otherwise hydrogen-covered silicon (110) face, band of the Si-H stretch of SiH bonded to Ge and two Si (one mode per cell) at the reacting site before the step SiH2Cl2(g) → SiHCl2* + H* (at two bonded surface atoms (bare Ge and bare Ge)), cell area 1.3 nm² by r2SCAN+rVV10 → mean length of the stretching bonds 1.497 Å, Cartesian force constant between the bond's two atoms (along the bond) 15.6 eV/Å²
amorphous SiO2 with 4.1 OH/nm², band of the antisymmetric Si-C stretch of CH3 bonded to Si (mixed with the rock of CH3 bonded to Si; skeletal bend at Si bonded to two C, N and O; one mode per cell) at the reacting site before the step O-H* + O-SiMe2(NMe2)* → (O)2SiMe2* + HNMe2 (earlier: SiMe2(NMe2)2 binds at O-H and loses NMe2 as HNMe2), cell area 1.5 nm² by r2SCAN+rVV10 (remark: one small patch, and a learned potential made the glass) → mean length of the stretching bonds 1.852 Å, Cartesian force constant between the bond's two atoms (along the bond) 15.6 eV/Å², share of the named motion in the band 45 %
amorphous Si3N4 surface carrying 4.3 × 10¹⁴ NH2/cm² and 4.3 × 10¹⁴ NH/cm², band of the antisymmetric Si-N stretch of NH bonded to two Si (one mode per cell), cell area 1.2 nm² by PBEsol (remark: one small patch, and a learned potential made the glass) → mean length of the stretching bonds 1.701 Å